{"formula": "monoclinic HfO2", "case": "F–Nb defect pair (FO–NbHf), charge +1, spin 1/2, on the O site with 3 Hf at a mean 2.08 Å, about C1 symmetry, nucleus: Hf with 7 O at 2.04 to 2.28 Å, 3.47 Å from the atom with the most spin", "xc": "r2SCAN on HSE06 geometries", "remark": "hardly checked against measurements for such a metal; the isotropic part lacks core polarization", "¹⁷⁷Hf isotropic hyperfine parameter a_iso [MHz]": 8.11, "¹⁷⁷Hf anisotropic hyperfine parameter b (A∥ = a + 2b) [MHz]": 0.33}